Simulation summary

crystal; space group; case; functional; remark; mean atomic volume [Å^3/atom]
BaCaCr2O6; P4/mmm; ε_biax = -3% in the (001) plane; DFT-PBEsol; not the ground state; 10.8